TPSS gives NbV3Au2 (Amm2) a mean density of states in a window of roughly ±0.4 eV centred on EF of 0.847 states/eV per atom.
MS0 predicts that Sn_Si in V6RhSi (Pm-3) (1 of 4 replaced) has a mean density of states in a window of roughly ±0.4 eV centred on EF of 1.006 states/eV per atom.
HISS gives Cu_Fe in Zr4FeNi (I422) (1 of 4 replaced) a mean density of states in a window of roughly ±0.4 eV centred on EF of 0.661 states/eV per atom.
WC gives Ru7Rh2Pt (P-6m2) a mean density of states in a window of roughly ±0.4 eV centred on EF of 0.996 states/eV per atom.
optB88-vdW predicts that a neutral Ti vacancy (next to 2 Ge, 8 Si and 4 Ti) in Ti3VGeSi7 (P2) (36-atom cell) has a mean density of states in a window of roughly ±0.4 eV centred on EF of 0.424 states/eV per atom.
rMS-RPBEl gives Pb_As (site 2 of 3) in Sr2PtCu3As4 (P-4m2) (25% Pb-doped) a mean density of states in a window of roughly ±0.4 eV centred on EF of 0.340 states/eV per atom.
DFT (r2SCAN) predicts that FeRh4CuGa2 (P4/mmm) has a mean density of states in a window of roughly ±0.4 eV centred on EF of 0.461 states/eV per atom, a spin polarization near the Fermi level of -23.19 % and a maximum local spin moment of 3.451 Bohr magnetons.
r2SCAN+SOC gives Nb24Te7Br (R3) (close pair) a mean density of states in a window of roughly ±0.4 eV centred on EF of 0.531 states/eV per atom.
DFT-LDA gives Hf_V in V2MoSi (P4_2/mmc) (1 of 16 replaced) (remark: doubtful: the average over energy may be far from the value at the Fermi level itself, and can even change the other way) a mean density of states in a window of roughly ±0.4 eV centred on EF of 0.865 states/eV per atom.
hybrid DFT (HSE06) predicts that Cd_In (4-fold site) in In5S8 (I-4m2) (1 of 10 replaced) has a mean density of states in a window of roughly ±0.4 eV centred on EF of 0.746 states/eV per atom.
DFT-LDA gives TiV3S8 (Immm) a mean density of states in a window of roughly ±0.4 eV centred on EF of 0.699 states/eV per atom.
rVV10 predicts that SrCuGaN (P4/nmm) has a mean density of states in a window of roughly ±0.4 eV centred on EF of 0.295 states/eV per atom.
DFT (PBEsol) predicts that Fe13Si2 (P-1) (remark: doubtful: it relaxed to a cell whose proportions differ from the given one's by over 8%) has a mean density of states in a window of roughly ±0.4 eV centred on EF of 0.859 states/eV per atom, a spin polarization near the Fermi level of 22.48 % and a maximum local spin moment of 2.305 Bohr magnetons.
r2SCAN+D3(BJ) predicts that Sb_Se in 2H-tantalum(IV) selenide (P6_3/mmc) (1 of 16 replaced) (remark: doubtful: the cells may differ in a second way, such as a distortion that only some of them made, so their differences needn't come from the stated change) has a mean density of states in a window of roughly ±0.4 eV centred on EF of 0.616 states/eV per atom.
hybrid DFT (HSE06) gives NbW3Se8 (Imm2) a mean density of states in a window of roughly ±0.4 eV centred on EF of 0.204 states/eV per atom.
optB88-vdW gives I_Te (site 1 of 2) in Y6ZnTe3S2 (C2/m) (1 of 9 replaced) a mean density of states in a window of roughly ±0.4 eV centred on EF of 0.454 states/eV per atom.
hybrid DFT (HSE06) gives neutral Ti_Sn in MgTi2Sn (P4/mmm) (32-atom simulation cell) a mean density of states in a window of roughly ±0.4 eV centred on EF of 0.721 states/eV per atom.
HSE12s predicts that neutral Mo_Ti (next to 3 Ge, 1 Mo and 2 Si) in Ti5Mo5Ge3Si3 (Cm) (32-atom simulation cell) has a mean density of states in a window of roughly ±0.4 eV centred on EF of 0.471 states/eV per atom.
DFT (r2SCAN) predicts that Ti_Sn in CuSbSnS4 (Imma) (1 of 4 replaced) has a mean density of states in a window of roughly ±0.4 eV centred on EF of 0.234 states/eV per atom.
TM predicts that As_Se (site 2 of 4) in TaWSe2Te2 (P3m1) (1 of 12 replaced) has a mean density of states in a window of roughly ±0.4 eV centred on EF of 0.411 states/eV per atom.
DFT (r2SCAN) gives In_Ga in Y2Co4GaGe3 (P-4m2) (1 of 4 replaced) a mean density of states in a window of roughly ±0.4 eV centred on EF of 0.725 states/eV per atom.
DFT (r2SCAN) gives P_O (next to 2 Cu and 1 V) in MgCu2V2O8 (C2/m) (1 of 16 replaced) (remark: not the ground state) a mean density of states in a window of roughly ±0.4 eV centred on EF of 0.210 states/eV per atom, a spin polarization near the Fermi level of -57.36 %, a total spin magnetic moment of the cell of 1.002 Bohr magnetons and a maximum local spin moment of 0.500 Bohr magnetons.
hybrid DFT (HSE06) gives TaWCN (P-6m2) a mean density of states in a window of roughly ±0.4 eV centred on EF of 0.116 states/eV per atom.
hybrid DFT (HSE06) gives Ru3Rh2Co5 (P3m1) a mean density of states in a window of roughly ±0.4 eV centred on EF of 0.497 states/eV per atom, a spin polarization near the Fermi level of -10.81 % and a maximum local spin moment of 2.292 Bohr magnetons.